{"formula": "Co3GePtSi3", "sg": "Pm", "xc": "r2SCAN", "Fermi-level density of states [states/eV per atom]": 0.281}
{"formula": "CuCoPtNi", "sg": "Pmmm", "case": "+1.5% biaxial strain in the (100) plane", "xc": "PBE", "Fermi-level density of states [states/eV per atom]": 1.248, "average vF [10⁵ m/s]": 2.617, "spin polarization near the Fermi level [%]": -67.76, "maximum atom-resolved spin moment [μB]": 1.799}
{"formula": "NaCl-type yttrium(III) phosphide", "xc": "LDA", "Fermi-level density of states [states/eV per atom]": 0.116}
{"formula": "titanium(III) nitride (TiN)", "case": "9 GPa", "xc": "PBEsol", "Fermi-level density of states [states/eV per atom]": 0.396, "average vF [10⁵ m/s]": 7.521}
{"formula": "Cs2F4I2Zr", "sg": "P4/mmm", "case": "lattice fixed to that of Cs2ZrF4Br2", "xc": "vdW-DF-C09", "Fermi-level density of states [states/eV per atom]": 0.436}
{"formula": "AuCoInPd", "sg": "F-43m", "case": "4 GPa", "xc": "PBE", "Fermi-level density of states [states/eV per atom]": 1.179, "average vF [10⁵ m/s]": 2.711, "spin polarization near the Fermi level [%]": -70.35, "maximum atom-resolved spin moment [μB]": 1.565}
{"formula": "GeSiTa", "sg": "I4mm", "case": "lattice fixed to that of WGeSi", "xc": "PBEsol", "Fermi-level density of states [states/eV per atom]": 0.267, "average vF [10⁵ m/s]": 8.165}
{"formula": "AgHgPd2", "sg": "C2/m", "xc": "LAK", "Fermi-level density of states [states/eV per atom]": 0.455, "average vF [10⁵ m/s]": 5.931}
{"formula": "PbSi9", "sg": "C2", "xc": "PBE+D3", "Fermi-level density of states [states/eV per atom]": 0.331}
{"formula": "molybdenum triselenide (MoSe3)", "sg": "Pm-3m", "xc": "PBEsol", "Fermi-level density of states [states/eV per atom]": 0.807, "average vF [10⁵ m/s]": 5.742}
{"formula": "anti-CdI2-type ditantalum carbide", "case": "under biaxial strain of -1.2% in the (0001) plane", "xc": "r2SCAN", "Fermi-level density of states [states/eV per atom]": 0.236}
{"formula": "CaCu5", "sg": "P6/mmm", "case": "on the lattice of YCu5", "xc": "r2SCAN", "Fermi-level density of states [states/eV per atom]": 0.397}